Computed values

Task: estimate the PW6B95-D3(BJ)//ωB97X-D3(BJ) result for the gas-phase oxidative addition Rh(CH2CHCH2)(CO) + SiHCl3 → RhH(CH2CHCH2)(SiCl3)(CO) (remark: the same calculation in ωB97M-V missed its lab check on transition metals' reaction enthalpies; the bond is only partly broken in the product).
Answer: Δ_rH(298 K) -147.5 kJ mol⁻¹

Q: What does ωB97M-V//ωB97X-D3(BJ) give for the gas-phase oxidative addition Ir(EtCp) + HBr → IrH(EtCp)Br (remark: this method missed its lab check on transition metals' reaction enthalpies; strong spin-orbit coupling is left out)?
A: The Δ_rH(298 K) is -363.8 kJ mol⁻¹, the Gibbs free energy of the products relative to the reactants at 100 °C and 1 bar is -301.3 kJ mol⁻¹, the Gibbs free energy of the products relative to the reactants at 200 °C and 1 bar is -284.0 kJ mol⁻¹, the Gibbs free energy of the products relative to the reactants at 300 °C and 1 bar is -266.7 kJ mol⁻¹ and the Gibbs free energy of the products relative to the reactants at 400 °C and 1 bar is -249.4 kJ mol⁻¹.

Q: What does r2SCAN-D4//ωB97X-D3(BJ) give for the ligand redistribution SiH3N(CH3)2(g) + SiF4(g) → SiH2FN(CH3)2(g) + SiHF3(g) (remark: not checked against measurements)?
A: The Δ_rH(298 K) is -10.5 kJ mol⁻¹.

Task: estimate the r2SCAN-D4//ωB97X-D3(BJ) result for Ta(CH3)2(OH)Cl2 + H2O → Ta(CH3)(OH)2Cl2 + CH4 (gas-phase protonolysis) (remark: the same calculation in ωB97M-V missed its lab check on transition metals' reaction enthalpies).
Answer: Δ_rH(298 K) -155.2 kJ mol⁻¹